Computed values

InGaZnO4 in the amorphous phase, Zn atom (bonded to 4 O; 3.68 Å from the defect) at interstitial H (charge +1; as a hydroxyl; nearest metals Ga at 2.4 Å, In at 2.5 Å, In at 2.7 Å, In at 2.9 Å and In at 3.0 Å); LAK on r2SCAN geometries (remark: such values missed their lab check; a learned potential made the glass); quadrupole coupling C_Q of ⁶⁷Zn: 34.6 MHz